Y2Pt12Si7 (P-3) by DFT (r2SCAN) -> EFG Vzz (Y) -4.15 ×10²¹ V/m², asymmetry parameter of the electric field gradient at Y 0.00
Y4CoSn8 (Pmm2) by DFT (r2SCAN) -> EFG Vzz (Co) -2.14 ×10²¹ V/m², asymmetry parameter of the electric field gradient at Co 0.70, unsigned quadrupole coupling constant (QCC) of Co 21.8 MHz, highest Co NQR frequency 4.42 MHz
Sc4Pd7Si2 (Pbam) by DFT (r2SCAN) -> EFG Vzz (Si) -1.29 ×10²¹ V/m², asymmetry parameter of the electric field gradient at Si 0.79
MnNi9Zn2 (P4/mmm) by DFT (r2SCAN) -> EFG Vzz (Mn) -0.25 ×10²¹ V/m², asymmetry parameter of the electric field gradient at Mn 0.00, unsigned quadrupole coupling constant (QCC) of Mn 2.02 MHz, highest Mn NQR frequency 0.605 MHz, EFG Vzz (Zn) 0.15 ×10²¹ V/m², asymmetry parameter of the electric field gradient at Zn 0.00